Formula, Case, Method, Remark, Result
CHCC adsorbed on Si-terminated CoSi2(111) precovered with 8.1 O per nm², 1.12 nm² cell, rev-vdW-DF2, the surface itself rearranges; the layer rearranges into a lower form than its reference; an adsorbed state may be short-lived; the layer has a lower arrangement that the search missed; the search may have missed a lower arrangement of the layer; may include a further rebuilding of the surface, shortest adsorbate-to-substrate C–Si bond distance 1.85 Å; shortest adsorbate-to-substrate C–Co bond distance 2.03 Å; largest C-C bond length inside the adsorbate 1.35 Å; C-H bond length of the adsorbed species 1.09 Å
cyclo[C(CCH3)CCHCHCH] adsorbed on Ni/Si-terminated NiSi(111), -, rev-vdW-DF2, -, shortest adsorbate-to-substrate C–Si bond distance 1.84 Å; shortest adsorbate-to-substrate C–Ni bond distance 2.36 Å; largest C-C bond length inside the adsorbate 1.51 Å